DFT results

Q: What does LDA give for tetragonal Y5NiSe4 (space group #87) (+2.4% equibiaxial strain in (001))?
A: The electronic DOS in a window of about ±0.2 eV centered on the Fermi energy is 0.775 states/eV per atom.

Task: estimate the LDA result for rhombohedral Mo3Co2Cu3 (space group #155).
Answer: electronic DOS in a window of about ±0.2 eV centered on the Fermi energy 0.990 states/eV per atom

Task: estimate the HSE06 result for rhombohedral Ta5C3P2 (space group #166).
Answer: electronic DOS in a window of about ±0.2 eV centered on the Fermi energy 0.209 states/eV per atom

Q: What does PBEsol give for Zr2Ta2NbCo (space group C2/m) (-1% uniaxial strain along [001])?
A: The electronic DOS in a window of about ±0.2 eV centered on the Fermi energy is 0.798 states/eV per atom, the strain energy is 1.007 meV atom⁻¹ and the applied uniaxial stress (σ > 0 for tension) is -1.684 GPa.

Task: estimate the r2SCAN result for cubic Ti3SnC (space group #221).
Answer: electronic DOS in a window of about ±0.2 eV centered on the Fermi energy 1.092 states/eV per atom

Task: estimate the MS2 result for tetragonal Ti3Ru2Fe (space group #123) (under 12 GPa).
Answer: electronic DOS in a window of about ±0.2 eV centered on the Fermi energy 0.234 states/eV per atom

Q: What does LDA give for cubic VCu (space group #221) (keeping the VRu lattice)?
A: The electronic DOS in a window of about ±0.2 eV centered on the Fermi energy is 1.185 states/eV per atom, the Fermi-surface average of v_F is 2.065 10⁵ m/s, the elastic stiffness constant C11 is 111.5 GPa, the elastic stiffness constant C12 is 165.5 GPa and the elastic stiffness constant C44 is 78.28 GPa.

Task: estimate the vdW-DF-cx result for Zr4Co4AlIn (space group C2/m).
Answer: electronic DOS in a window of about ±0.2 eV centered on the Fermi energy 0.941 states/eV per atom